compound	system	functional	remark	vertical trap level E<sub>T</sub> − E<sub>V</sub>(a-La<sub>2</sub>O<sub>3</sub>) for charge -2 → -1 [eV]	reorganization energy in the final charge state, q = -2 → -1 [eV]	1D configuration coordinate offset ΔQ, charge states -1/-2 [amu^½ Å]
V_O defect in the interface region of a-La<sub>2</sub>O<sub>3</sub> on a-SiO<sub>2</sub>	4.6 Å deep in the a-SiO<sub>2</sub> layer measured from interface 2, bonded to 2 Si	HSE06	one site in one model; a metastable level; this method missed its lab check; includes rebonding	2.62	1.81	7.5